Calculated properties

HSE06 on r2SCAN geometries predicts that an O atom (of a hydroxyl; neighbours Ga at 1.85 Å (which has 4 O), Ga at 2.14 Å (5 O); H at 0.992 Å; 0.99 Å from the defect) at interstitial H (charge +1; as a hydroxyl; nearest metals Ga at 2.3 Å, Ga at 2.6 Å, In at 2.8 Å, In at 3.1 Å and In at 3.1 Å) in a-InGaZnO4 obtained at a quenching rate of 3 K ps⁻¹ (remark: such values missed their lab check; a learned potential made the glass; the sign means little, as η is near 1) has a quadrupole coupling C_Q of ¹⁷O of 5.72 MHz and a field-gradient asymmetry η of 0.79.
LAK on r2SCAN geometries gives an O atom (bonded to 4 In; to 3 In without the defect; 3.86 Å from the defect) at an O vacancy holding two H (charge +2; as one H on metal and a hydroxyl; the missing O was bonded to 2 In and 1 Zn; nearest metals In at 2.0 Å, In at 2.1 Å, Zn at 2.3 Å, In at 3.2 Å and Zn at 3.3 Å) in a-In–Ga–Zn–O with cation ratio In:Ga:Zn = 5:1:3 (remark: such values missed their lab check; a learned potential made the glass) a quadrupole coupling C_Q of ¹⁷O of 1.84 MHz.
LAK on r2SCAN geometries gives an O atom (bonded to 2 In, 1 Ga and 1 Zn at 1.92 to 2.27 Å) in a-In–Ga–Zn–O with cation ratio In:Ga:Zn = 2:1:1 (defect-free, melt-quenched sample 1) (remark: such values missed their lab check; a learned potential made the glass) a quadrupole coupling C_Q of ¹⁷O of -2.69 MHz.
r2SCAN meta-GGA predicts that an O atom (bonded to 2 Ga and 1 Zn at 1.82 to 1.99 Å) in a-In–Ga–Zn–O with cation ratio In:Ga:Zn = 1:2:1 (defect-free, melt-quenched sample 2) (remark: such values missed their lab check; a learned potential made the glass) has a quadrupole coupling C_Q of ¹⁷O of 5.39 MHz and a field-gradient asymmetry η of 0.47.
r2SCAN meta-GGA predicts that an O atom (bonded to 1 In, 1 Ga and 1 Zn at 1.84 to 2.25 Å) in amorphous In-Ga-Zn oxide (In:Ga:Zn = 3:1:2) (defect-free, quenched sample 5) (remark: such values missed their lab check; a learned potential made the glass; the sign means little, as η is near 1) has a quadrupole coupling C_Q of ¹⁷O of -3.48 MHz and a field-gradient asymmetry η of 0.97.
HSE06 on r2SCAN geometries predicts that an O atom (bonded to 2 In, 1 Ga and 1 Zn; 3.42 Å from the defect) at an O vacancy holding one H (charge +1; as H on metal; the missing O was bonded to 2 In and 2 Zn; nearest metals Zn at 1.8 Å, In at 2.2 Å, Zn at 2.6 Å, In at 3.1 Å and Ga at 3.1 Å) in a-In–Ga–Zn–O with cation ratio In:Ga:Zn = 3:1:1 (remark: such values missed their lab check; a learned potential made the glass) has a quadrupole coupling C_Q of ¹⁷O of -2.55 MHz.